Simulation summary

Task: estimate the HSE06 result for PbHg3S2Se2 (space group Cmm2, orthorhombic).
Answer: threshold energy for strong absorption (10 per micrometer) 2.127 eV, reflectivity R(λ = 589 nm) 30.69 %, index of refraction at 589 nm 3.420, extinction coefficient at 589 nm 0.448, index of refraction at 193 nm 1.662 and extinction coefficient at 193 nm 1.775

Q: What does r²SCAN give for BiIn2Cu3 (space group Amm2, orthorhombic) (at 2.5 GPa)?
A: The DOS within ~0.2 eV of E_F is 0.322 states/eV per atom.

Task: estimate the BEEF-vdW result for ordered LiCdP0.5Sb0.5 (space group R3m, rhombohedral).
Answer: G_H 22.69 GPa, Hill-averaged Young's modulus 57.66 GPa, elastic constant C11 72.10 GPa, elastic constant C12 28.55 GPa, elastic constant C13 23.25 GPa and elastic constant C33 83.00 GPa

Task: estimate the r²SCAN result for Ag2HgSnS4 (space group Ama2).
Answer: calculated density 5.558 g/cm^3, mean nearest-neighbour distance 2.460 angstrom, a-axis lattice constant 8.308 angstrom, b 8.334 angstrom, unit-cell edge length c 11.45 angstrom and average distance from the Hg site to its 4 nearest neighbors 2.590 angstrom
Experiment gives Ag2HgSnS4 (orthorhombic) a density of 5.774 g/cm³ (calculated from lattice parameters, X-ray).

Task: estimate the SevenNet-l3i5 (machine-learned potential) result for RuLiO3 (space group R-3, rhombohedral).
Answer: elastic constant C11 139.2 GPa, elastic constant C12 82.75 GPa, elastic constant C13 27.54 GPa, elastic constant C33 67.20 GPa and elastic constant C44 0.02 GPa

Q: What does PET-OMat-S (machine-learned potential) give for L10 FeNi (+3.38% shear, axes [001] and [100])?
A: The energy difference ΔE with respect to the unstrained lattice is 4.888 meV atom⁻¹ and the shearing stress (τ) is 4.135 GPa.

Task: estimate the PBEsol result for NiGaF6 (space group R-3) (no spin).
Answer: DOS within ~0.4 eV of E_F 0.602 states/eV per atom and total energy relative to the FM-initialised calculation 211.5 meV per Ni atom

Task: estimate the MS0 result for Ga2PtCe (space group Cmcm, orthorhombic) (remark: doubtful: it includes the strain energy of another functional's geometry).
Answer: ΔH_f -0.9 eV atom⁻¹

Q: What does M06-SX give for ordered RbZn0.5Cd0.5As (space group P-4m2, tetragonal) (in the Cs2ZnCdAs2 lattice)?
A: The calculated lowest direct band-gap energy E_dir is 0.335 eV.

Q: What does r²SCAN give for La2OsRhSi4 (space group Amm2)?
A: The DOS within ~0.2 eV of E_F is 0.405 states/eV per atom.

Task: estimate the r²SCAN result for CsCl-type RuTi.
Answer: DOS within ~0.2 eV of E_F 0.234 states/eV per atom, average Fermi velocity 6.988 10⁵ m/s, G_H 119.1 GPa, Hill-averaged Young's modulus 304.8 GPa, elastic constant C11 456.7 GPa and elastic constant C12 116.8 GPa

Task: estimate the PBEsol result for RaAgSCl (space group P4/nmm) (remark: without LO-TO splitting).
Answer: top zone-centre optical mode 229 1/cm

Q: What does r²SCAN give for Al2Hg2FeMn3 (space group Fmmm, orthorhombic) (in the Mn3FeZn2Al2 lattice)?
A: The longitudinal wave velocity of the polycrystalline aggregate is 5.533 km/s, the polycrystalline transverse sound velocity is 2.940 km/s and the θ_D from elastic constants is 412.5 K.

Q: What does HSE06 give for Ti2Te3 (space group R-3, rhombohedral) (-3% biaxial strain parallel to (10-10))?
A: The cell volume per atom is 24 Å³/atom.

Task: estimate the AM05 result for NiPdCoFe (space group P2/m, monoclinic) (-0.5% biaxial strain parallel to (001)).
Answer: DOS within ~0.2 eV of E_F 0.933 states/eV per atom, average Fermi velocity 3.183 10⁵ m/s, near-E_F spin polarization -68.41 % and highest spin moment of any atom 2.800 μB

Task: estimate the HSEsol result for ordered Ga0.625Al0.375P0.125Sb0.875 (space group Pmm2, orthorhombic).
Answer: calculated lowest direct band-gap energy E_dir 0.958 eV